Simulation summary

Calculations on the (101) surface of CuLiS (space group P4₂/mmc, No. 131) (thickness t = 6.4 Å) with PBE+D3 (remark: doubtful: it includes the strain energy of another functional's geometry) yield a surface energy per unit area of 0.78 J/m^2.
With GGA-PBEsol, we obtain for the (001) surface of Ge₂MnRe (space group P2₁, No. 4) (thickness t = 9.6 Å) a surface energy per unit area of 2.25 J/m^2.
Calculations on the (0001) surface of β-Si3N4 (space group P63/m) (7.3 Å film) with PBEsol+D3 (remark: doubtful: it includes the strain energy of another functional's geometry) yield a surface energy per unit area of 3.23 J/m^2. In the lab, Si3N4 (phase not stated) shows a mean surface energy of 1.8 J/m² (clean powder).
Calculations on the (101̄0) surface of hcp palladium (space group P6₃/mmc, No. 194) (thickness t = 14.4 Å) with GGA-PBE yield a surface energy per unit area of 1.33 J/m^2. In the lab, Pd (fcc, Fm-3m) shows a mean surface energy of 2.1 J/m².
With PET-OMat-S (machine-learned potential), we obtain for the (112̄0) surface of CoCuSn₂ (space group P3̄m1, No. 164) (thickness t = 8.0 Å) a surface energy per unit area of 1.06 J/m^2.
With GGA-PBEsol, we obtain for the (112̄0) surface of CHf₂N (space group R3̄m, No. 166) (thickness t = 6.4 Å) a surface energy per unit area of 3.53 J/m^2.
With GGA-PBE, we obtain for the (11-20) surface of Ni2Cu (space group P-3m1) (6.3 Å film) a surface energy per unit area of 2.01 J/m^2.
With WC, we obtain for the (112̄0) surface of WC-type molybdenum phosphide (thickness t = 4.8 Å) (remark: doubtful: it includes the strain energy of another functional's geometry) a surface energy per unit area of 2.52 J/m^2.
Calculations on the (11-20) surface of In5As2Sb3 (space group R3m) (9.0 Å film) with PET-OMat-S (machine-learned potential) yield a surface energy per unit area of 0.35 J/m^2.
With PET-OMat-S (machine-learned potential), we obtain for the (110) surface of CCr₂NNb₂ (space group P4mm, No. 99) (thickness t = 6.4 Å) a surface energy per unit area of 1.62 J/m^2.
With PBE+D3(BJ), we obtain for the (100) surface of B₂Te₅ (space group I4/m, No. 87) (thickness t = 12.0 Å) (remark: doubtful: it includes the strain energy of another functional's geometry) a surface energy per unit area of 0.41 J/m^2.
With GGA-PBEsol, we obtain for the (0001) surface of InMo₃Se₃ (space group P6₃/m, No. 176) (thickness t = 4.5 Å) a surface energy per unit area of 0.98 J/m^2.